DFT results

Crystal & Method & Remark & Result \\
\hline
La0.85Al0.09Si0.06O1.15N0.25 glass & r²SCAN & a learned potential made the glass & static relative permittivity 26.0 \\
Ge9Si9Te35.3S46.7 glass (at.%) & r²SCAN+D3 & a learned potential made the glass & E_form -0.188 eV/atom \\
amorphous Nb55Ba45 oxide & r²SCAN & a learned potential made the glass & static relative permittivity 15.6 \\
non-crystalline Ni45Co31B24 (at.%) & r²SCAN & a learned potential made the glass & volumetric mass density 8.262 g/cc; average coordination number Z 11.9; mean bond distance 2.366 angstrom; E_form -0.0295 eV/atom \\
Hf0.77Al0.23O1.42N0.31 glass & r²SCAN+rVV10 & a learned potential made the glass & volumetric mass density 8.531 g/cc; Young modulus 163 GPa; ⟨CN_cation⟩ 5.79; mean bond distance 2.065 angstrom; E_form -3.23 eV/atom \\
(HfO2)0.925(Al2O3)0.075 glass & r²SCAN & a learned potential made the glass & static relative permittivity 17.5 \\
In2O3–SnO2–Ga2O3 glass (62.9 mol% In2O3, 27.6 mol% SnO2, 9.5 mol% Ga2O3) & r²SCAN+rVV10 & a learned potential made the glass & volumetric mass density 6.768 g/cc; Young modulus 118 GPa; ⟨CN_cation⟩ 5.66; mean bond distance 2.127 angstrom; E_form -1.80 eV/atom \\
(SnO2)0.44(In2O3)0.2(Ga2O3)0.133(ZnO)0.227 glass & r²SCAN with HSE06's shift & a learned potential made the glass & real part of the refractive index at 633 nm 2.061 \\
amorphous Si72Ta28 oxynitride with 40% N & r²SCAN & a learned potential made the glass & E_form -2.057 eV/atom \\
amorphous Ti50Zn26Ta24 oxide & r²SCAN & a learned potential made the glass & static relative permittivity 22.3 \\
amorphous Ni62N32P6 & r²SCAN & a learned potential made the glass & volumetric mass density 6.608 g/cc; average coordination number Z 8.40; mean bond distance 2.302 angstrom; E_form 0.132 eV/atom \\
amorphous La29Pb25Te46 oxide & r²SCAN with HSE06's shift & a learned potential made the glass & computed Tauc gap 3.42 eV; real part of the refractive index at 633 nm 2.112 \\
(Ta2O5)0.492(HfO2)0.361(La2O3)0.148 glass & r²SCAN with HSE06's shift & a learned potential made the glass & computed Tauc gap 4.88 eV; real part of the refractive index at 633 nm 2.084 \\
(In2O3)0.527(SiO2)0.244(WO3)0.137(MgO)0.092 glass & r²SCAN & a learned potential made the glass & static relative permittivity 14.0 \\
Si0.78La0.22O0.81N0.72 glass & r²SCAN & a learned potential made the glass & static relative permittivity 11.0 \\
Si0.66B0.27Ba0.07O1.33N0.31 glass & r²SCAN & a learned potential made the glass & static relative permittivity 5.28 \\